Computed values

When Ga$_5$AlN$_5$P in Cm (ε_[010] = +0.5%, uniaxial) is calculated with r²SCAN+rVV10, the volume per atom is 12.5 Å^3/atom.
We ran rev-vdW-DF2 on AlB2N3 in Cmcm and found that its volume per atom is 10.7 Å^3/atom.
We ran MACE-MPA-0 (machine-learned potential) on NbSi4C5 in P3m1 and found that its volume per atom is 11.4 Å^3/atom.
When ordered Ba$_{0.5}$Sr$_{0.5}$HfO$_3$ in P4/mmm (-1% (100) biaxial strain) is calculated with PET-OMat-S (machine-learned potential), the volume per atom is 14.3 Å^3/atom.